Formula	Case	Functional	Remark	Gas-phase electronic part of the Gibbs energy barrier at 25 °C [kJ/mol]	Continuum solvation part of the Gibbs energy barrier at 25 °C [kJ/mol]	Zero-point part of the Gibbs energy barrier at 25 °C [kJ/mol]	Thermal enthalpy part of the Gibbs energy barrier at 25 °C [kJ/mol]	Entropic (-TΔS) part of the Gibbs energy barrier at 25 °C [kJ/mol]
aqueous cleavage of the Si-H bond of SiH-H on an edge of a ten-atom cage cut from silicon and capped with H, as on a (100) face (a cluster model of silicon) by F⁻ with NH4⁺	3 extra explicit H2O, [preassociated etchant] = 1 M, direct route, no adduct	ωB97M-V/SMD//B3LYP-D4	this method missed its lab check; a lower path may exist	31.0	21.6	-4.9	4.1	44.2
aqueous cleavage of the Sn-O bond of Sn(CH3)2(OH)-OSn(OH)2CH3 (a cluster model of a tin-oxo resist) by HF with H3O⁺	route starting with metal binding of the new group, in 1 M pre-associated etchant with 3 extra explicit solvent waters	ωB97M-V/SMD//B3LYP-D4	this method missed its lab check; a lower path may exist; the metal has fewer neighbors than in many solids, so may react far more easily than its film; the metal may hold too few waters; ωB97M-V's barriers on metals are below measured ones; forms with a further bridge, which can be much lower, were left out	91.5	-47.8	-5.8	3.3	-9.6